- monoclinic hafnium oxide, N_i-Ti_Hf associate, charge 0, spin 1/2, about C1 symmetry, nucleus: O with 3 Hf at 2.05 to 2.09 Å, 3.17 Å from the atom with the most spin: r2SCAN on HSE06 geometries (remark: this charge is never the stable one) ¹⁷O NQCC -1.09 MHz, spin-up minus spin-down electron count in the atom's Voronoi cell 0.030 electrons
- monoclinic ZrO2 (P21/c), Sc on Zr's site next to a vacancy of O, charge 0, spin 1/2, on the O site with 3 Zr at a mean 2.09 Å, about C1 symmetry, nucleus: O with 4 Zr at 2.11 to 2.28 Å, 4.97 Å from the atom with the most spin: HSE06 (remark: the sign means little, as η is near 1) ¹⁷O NQCC -0.69 MHz, quadrupolar asymmetry parameter ηQ 0.93